Calculated properties

Task: estimate the HSE06 ΔSCF on r²SCAN geometries result for interstitial C (C_i) in m-hafnium(IV) oxide (charge +4, atom: Hf with 7 O at 2.06 to 2.27 Å and 1 C at 2.66 Å, 2.7 Å from the defect) (remark: such values missed their lab check, which had only other elements; the frozen core may make Hf's shifts 10 to 20% too large).
Answer: ΔEB(Hf 4f) relative to the perfect crystal 1.13 eV

Task: estimate the PBEsol ΔSCF on HSE06 geometries result for a Hf atom (bonded to 7 O at 2.02 to 2.34 Å; 4.0 Å into the orthorhombic HfO2 from the interface) in a stack of o-phase HfO2(100) on an amorphous SiO2 layer (remark: atoms' shifts narrowly missed their lab check; one small model of the interface; the frozen core made Hf's shifts 21% too large in test molecules).
Answer: shift in hafnium 4f binding energy from the average for atoms inside the orthorhombic-phase HfO2 -0.07 eV, initial-state part of the Hf 4f shift (relative to the mean line inside the orthorhombic HfO2) -0.09 eV and final-state (screening) part of the Hf 4f shift (relative to the mean line inside the orthorhombic HfO2) 0.02 eV

Task: estimate the PBEsol ΔSCF on r²SCAN geometries result for a Hf atom (bonded to 5 O at 1.99 to 2.13 Å; 2.1 Å from the defect's centre; 3.1 Å into the monoclinic HfO2(010) from the electrode's outer plane) at an O vacancy (1.6 Å into the monoclinic HfO2(010) from the electrode's outer plane) in a stack of m-HfO2(010) with TiN(001) top and bottom electrodes and 7.5 additional O atoms per nm² (remark: atoms' shifts narrowly missed their lab check; one small model of the interface; a lower structure may be missing; a final state screened by an electron from the metal, up to 1 eV under the poorly screened one; the shift's zero is unsure by a few tenths of an eV; the frozen core made Hf's shifts 21% too large in test molecules).
Answer: Hf 4f binding energy minus its mean over atoms 3 to 5.5 Å from the metal in monoclinic HfO2(010) without the defect 0.11 eV, initial-state component of the Hf 4f CLS vs. the mean line in pristine m-HfO2(010) at 3–5.5 Å from the metal 0.31 eV and final-state contribution to the Hf 4f core-level shift relative to the average line 3 to 5.5 Å from the metal in defect-free monoclinic HfO2(010) -0.20 eV

Q: What does HSE06 ΔSCF give for a Hf atom (bonded to 5 O at 2.01 to 2.26 Å; 2.0 Å from the defect's centre; 2.1 Å into the amorphous HfO2 from the interface) at an O vacancy (charge +1; spin moment 1 μB; 3.1 Å into the amorphous HfO2 from the interface) in a stack of amorphous HfO2 on amorphous Al2O3 (remark: atoms' shifts narrowly missed their lab check; one small model of the interface; the mean of any spin-split line; the frozen core made Hf's shifts 21% too large in test molecules)?
A: The Hf 4f BE shift vs. the same atom without the defect is 0.16 eV.

Task: estimate the PBEsol ΔSCF on HSE06+D3(BJ) geometries result for a Hf atom (bonded to 5 O at 1.93 to 2.13 Å; 2.6 Å from the defect's centre; 2.2 Å into the amorphous HfO2 from the interface) at an O vacancy (charge +2; 2.1 Å into the amorphous HfO2 from the interface) in a stack of non-crystalline HfO2 on top of a single MoS2 monolayer (remark: atoms' shifts narrowly missed their lab check; one small model of the interface; the frozen core made Hf's shifts 21% too large in test molecules).
Answer: EB − ⟨EB⟩ for Hf 4f (average taken inside the amorphous HfO2 without the defect) 0.23 eV, Hf 4f initial-state shift with respect to the average binding energy in the interior of the amorphous HfO2 without the defect 0.17 eV and final-state contribution to the Hf 4f core-level shift relative to the mean line inside defect-free amorphous HfO2 0.06 eV

Task: estimate the HSE06 ΔSCF on r²SCAN geometries result for a vacancy of O in HfZrO4 in Pc (polar orthorhombic phase, Hf and Zr in alternate (001) planes, charge -2, on the O site with 2 Hf at 2.13 to 2.25 Å and 2 Zr at 2.13 to 2.26 Å, atom: Hf with 6 O at 2.06 to 2.25 Å, 2.1 Å from the defect) (remark: such values missed their lab check, which had only other elements; the frozen core may make Hf's shifts 10 to 20% too large).
Answer: ΔEB(Hf 4f) relative to the perfect crystal -1.86 eV

Task: estimate the r²SCAN ΔSCF on HSE06 geometries result for a Hf atom (bonded to 7 O at 2.03 to 2.23 Å; 6.4 Å into the orthorhombic Hf0.5Zr0.5O2 from the interface) in a stack of o-phase Hf0.5Zr0.5O2(100) on an amorphous SiO2 layer (remark: atoms' shifts narrowly missed their lab check; one small model of the interface; the alloy is an ordered stand-in; the frozen core made Hf's shifts 21% too large in test molecules).
Answer: shift in hafnium 4f binding energy from the average for atoms inside the orthorhombic-phase Hf0.5Zr0.5O2 0.04 eV

Q: What does HSE06 ΔSCF give for a Hf atom (bonded to 6 O at 1.94 to 2.29 Å; 5.6 Å into the amorphous HfO2 from the interface) in a stack of HfO2 on In-terminated InAs(001) (remark: atoms' shifts narrowly missed their lab check; one small model of the interface; the frozen core made Hf's shifts 21% too large in test molecules)?
A: The Hf 4f core-level shift with respect to the mean binding energy in the a-HfO2 interior is -0.37 eV.